DFT results

crystal, space group, functional, net magnetization [μB per atom]
ZrFe2Co2Al8, "P4/nmm, no. 129", DFT (r2SCAN), 0.00